Simulation summary

WCrO4 in I41md
functional: r2SCAN+U
cell volume per atom: 10.7 Å^3/atom

LaGeP2 in P-1, spin-restricted
functional: r2SCAN+rVV10
formation energy per atom: -0.85 eV per atom

Ba4Mn2TiSbO11 in I41md, (100) surface
functional: r2SCAN
surface energy per unit area: 0.93 J/m^2

TiNiB6N6F6 in P312
functional: HSE06
computed smallest direct gap: 1.73 eV